First-principles data

When TiTaC2 (space group P4mm, tetragonal) is calculated with optB88-vdW, the DOS within ~0.4 eV of EF is 0.296 states/eV per atom.